First-principles data

rhombohedral AgBa$_{2}$O$_{2}$I [R-3m, rhombohedral] / PET-OMAD-S (machine-learned potential) / c$_{44}$ 12.01 GPa / polycrystalline Poisson's ratio ν (Hill average) 0.345 / v$_{L}$ (polycrystal) 3.325 km/s / v$_{t}$ (polycrystal) 1.617 km/s / elastic Debye temperature θ$_{D}$ 178.0 K
trigonal Ag$_{2}$SrO$_{2}$ [P-3m1, trigonal] / HSE / c$_{44}$ 40.97 GPa / polycrystalline Poisson's ratio ν (Hill average) 0.328 / v$_{L}$ (polycrystal) 4.291 km/s / v$_{t}$ (polycrystal) 2.170 km/s / elastic Debye temperature θ$_{D}$ 287.4 K
tetragonal ZnIn$_{3}$Ca [I4mm, tetragonal] / SevenNet-0 (machine-learned potential) / c$_{44}$ 4.95 GPa / polycrystalline Poisson's ratio ν (Hill average) 0.432
tetragonal Nb$_{2}$TiHfGe$_{2}$ [I4mm, tetragonal] / PET-MAD-S 1.6 (machine-learned potential) / c$_{44}$ 60.29 GPa / polycrystalline Poisson's ratio ν (Hill average) 0.376
cubic GaPdYMg [F-43m, cubic] / GGA-PBEsol / c$_{44}$ 38.80 GPa / Drude ħω_p (rms average over x, y and z) 5.462 eV / mean ρ$_{0}$ × λ over crystal directions 11.01 10⁻¹⁶ Ω m² / polycrystalline Poisson's ratio ν (Hill average) 0.348 / v$_{L}$ (polycrystal) 4.380 km/s / v$_{t}$ (polycrystal) 2.115 km/s
trigonal In$_{4}$P$_{2}$AsSb [P3m1, trigonal] / GGA-PBEsol / c$_{44}$ 20.81 GPa / polycrystalline Poisson's ratio ν (Hill average) 0.308 / Vickers hardness predicted by an empirical model 3.681 GPa / v$_{L}$ (polycrystal) 4.086 km/s / v$_{t}$ (polycrystal) 2.150 km/s / elastic Debye temperature θ$_{D}$ 235.0 K
YZn2Al2 [I4/mmm] / SevenNet-0 (machine-learned potential) / c$_{44}$ 23.38 GPa / polycrystalline Poisson's ratio ν (Hill average) 0.387 / v$_{L}$ (polycrystal) 4.696 km/s / v$_{t}$ (polycrystal) 2.014 km/s / elastic Debye temperature θ$_{D}$ 255.9 K
tetragonal LuSi$_{2}$NbO$_{8}$ [I-4m2, tetragonal] / PET-OMAD-S (machine-learned potential) / c$_{44}$ 83.60 GPa / polycrystalline Poisson's ratio ν (Hill average) 0.308 / v$_{L}$ (polycrystal) 7.603 km/s / v$_{t}$ (polycrystal) 4.008 km/s / elastic Debye temperature θ$_{D}$ 602.4 K
Zr2V3Ir [R-3m] / MACE-MPA-0 (machine-learned potential) / c$_{44}$ 57.48 GPa / polycrystalline Poisson's ratio ν (Hill average) 0.355 / v$_{L}$ (polycrystal) 5.239 km/s / v$_{t}$ (polycrystal) 2.485 km/s / elastic Debye temperature θ$_{D}$ 326.1 K
cubic CdScLaHg [F-43m, cubic] / HSE03 / c$_{44}$ 31.19 GPa / polycrystalline Poisson's ratio ν (Hill average) 0.323 / v$_{L}$ (polycrystal) 3.449 km/s / v$_{t}$ (polycrystal) 1.763 km/s / elastic Debye temperature θ$_{D}$ 197.6 K
rhombohedral Ga$_{3}$In$_{4}$Sb$_{2}$As$_{5}$ [R3m, rhombohedral] / GGA-PBEsol / c$_{44}$ 25.41 GPa / polycrystalline Poisson's ratio ν (Hill average) 0.280 / Vickers hardness predicted by an empirical model 4.309 GPa / v$_{L}$ (polycrystal) 4.105 km/s / v$_{t}$ (polycrystal) 2.268 km/s / elastic Debye temperature θ$_{D}$ 249.2 K
trigonal GaNaAsH [P3m1, trigonal] / PET-OMAD-S (machine-learned potential) / c$_{44}$ 19.08 GPa / polycrystalline Poisson's ratio ν (Hill average) 0.205 / v$_{L}$ (polycrystal) 4.191 km/s / v$_{t}$ (polycrystal) 2.553 km/s / elastic Debye temperature θ$_{D}$ 317.7 K
rhombohedral Ni$_{3}$PtO$_{6}$ [R3, rhombohedral] / MACE-MPA-0 (machine-learned potential) / c$_{44}$ 65.35 GPa / polycrystalline Poisson's ratio ν (Hill average) 0.314 / v$_{L}$ (polycrystal) 5.512 km/s / v$_{t}$ (polycrystal) 2.873 km/s / elastic Debye temperature θ$_{D}$ 440.1 K
Ba2CdH6 [P-3m1] / SevenNet-0 (machine-learned potential) / c$_{44}$ 16.21 GPa / polycrystalline Poisson's ratio ν (Hill average) 0.310 / v$_{L}$ (polycrystal) 3.516 km/s / v$_{t}$ (polycrystal) 1.844 km/s / elastic Debye temperature θ$_{D}$ 250.8 K
tetragonal ZnHg$_{3}$Se$_{4}$ [I-42m, tetragonal] / PET-MAD-S 1.6 (machine-learned potential) / c$_{44}$ 24.37 GPa / polycrystalline Poisson's ratio ν (Hill average) 0.349 / v$_{L}$ (polycrystal) 3.140 km/s / v$_{t}$ (polycrystal) 1.510 km/s / elastic Debye temperature θ$_{D}$ 166.9 K
trigonal Zn$_{3}$CdMg$_{2}$Te$_{6}$ [P3m1, trigonal] / PET-OMat-S (machine-learned potential) / c$_{44}$ 13.05 GPa / polycrystalline Poisson's ratio ν (Hill average) 0.318 / v$_{L}$ (polycrystal) 3.484 km/s / v$_{t}$ (polycrystal) 1.802 km/s / elastic Debye temperature θ$_{D}$ 188.6 K